Computed values

## Ga2O3 in the amorphous state, O atom (bonded to 3 Ga; 3.51 Å from the defect) at interstitial H (charge +1; as a hydroxyl; nearest metals Ga at 2.5 Å, Ga at 2.6 Å, Ga at 2.9 Å, Ga at 3.0 Å and Ga at 3.3 Å)
HSE06 on r2SCAN geometries results
remark: such values missed their lab check; a learned potential made the glass
¹⁷O NMR quadrupolar coupling parameter C_Q: 4.01 MHz

## amorphous SiO2 with 4.1 OH per nm², reaction MeSO3H → O3SMe* + H* (by O-H scission, opening one of the surface's Si-O bonds; MeSO3H = methanesulfonic acid), 1.45 nm² cell, gas at 10 Pa
transition-state theory on HSE06-D3(BJ)//r2SCAN+rVV10 results
remark: r2SCAN+rVV10 missed its lab check on sticking probabilities; a lower path may exist; one patch of a glass that a learned potential made; the product can fall back, so it assumes a further step that takes 1 s; the slab has a lower form; with estimated vibrations
log10 of the site-normalised net rate (s⁻¹) at 150 °C, parallel reactions not considered: -4.7
log10 of the site-normalised net rate (s⁻¹) at 250 °C, parallel reactions not considered: -4.6
log10 of the site-normalised net rate (s⁻¹) at 350 °C, parallel reactions not considered: -6.4
log10 of the site-normalised net rate (s⁻¹) at 450 °C, parallel reactions not considered: -7.8